{"formula": "amorphous SiO2 with 4.1 Si-CH3 per nm²", "case": "etch step (*O)3Si(CH3) + HCl(g) → (*O)3SiCl + CH4(g) (HCl replacing CH3), at the Si that starts bonded to O at 1.61, O at 1.64, O at 1.66 and C at 1.84 Å, whose 1.84 Å bond breaks, 1.45 nm² cell", "xc": "transition-state theory on RPBE//r2SCAN+rVV10", "remark": "r2SCAN+rVV10 missed its lab check on barriers; may include the release of crowding strain; one patch of a glass that a learned potential made; one site of one small amorphous model", "common logarithm of the rate in s⁻¹ per empty site for crossing the barrier from the gas at 1 Torr and 25 °C": -34.2, "common logarithm of the rate in s⁻¹ per empty site for crossing the barrier from the gas at 1 Torr and 250 °C": -18.4, "common logarithm of the rate in s⁻¹ per empty site for crossing the barrier from the gas at 1 Torr and 600 °C": -9.9}
{"formula": "silicon (100) surface in the 2×1 reconstruction with one bromine atom at each end of every dimer", "case": "etch step (*Si)2(*SiBr)SiBr + HCl(g) → (*Si)2SiBrCl + *SiHBr (HCl breaking the Si-Si dimer bond), 1.18 nm² cell", "xc": "transition-state theory on r2SCAN+rVV10", "remark": "this method missed its lab check on barriers", "common logarithm of the rate in s⁻¹ per empty site for crossing the barrier from the gas at 1 Torr and 25 °C": -28.6, "common logarithm of the rate in s⁻¹ per empty site for crossing the barrier from the gas at 1 Torr and 250 °C": -15.2, "common logarithm of the rate in s⁻¹ per empty site for crossing the barrier from the gas at 1 Torr and 600 °C": -8.0, "log₁₀[k(25 °C)/s⁻¹] for reaction from the adsorbed complex": -23.7, "log₁₀[k(250 °C)/s⁻¹] for reaction from the adsorbed complex": -9.2}